Simulation summary

- rhombohedral gallium telluride in R3m, free-standing 2D crystal, 3L: PBE+D3(BJ) (remark: doubtful) ionization energy 4.72 eV; vs observed: GaTe (C2/m): ionisation energy = 4.95 eV
- tetragonal AsCuSiZr in P4/nmm, V_Zr^{×} center, 32-atom supercell: PBEsol density of states within about 0.4 eV of the Fermi level 0.275 states/eV per atom
- silicon-I, (001) surface plane, 15.0-Å-thick slab passivated with hydrogen: PBE surface energy relative to the bulk and H2 molecules 0.471 J/m²
- rhombohedral GST124 in R-3m: LAK density of states within about 0.4 eV of the Fermi level 0.437 states/eV per atom
- PbSiGe2 in R3m, (11-20) surface, 8.5 Å film: RPBE (remark: doubtful) density of states within about 0.2 eV of the Fermi level 0.242 states/eV per atom
- Cd2SnO4 in Pbam: PBE theoretical band gap 0.26 eV
- tetragonal Al7Ni6Ru in P4/mmm: PBE formation energy -0.66 eV per atom
- orthorhombic ordered Sn0.5Ge0.5Se in Pmn2_1, V_Se^{×} center (next to 3 Ge), 32-atom supercell: rev-vdW-DF2 theoretical widest gap near the Fermi level 0.345 eV, theoretical gap between filled and empty levels 0.345 eV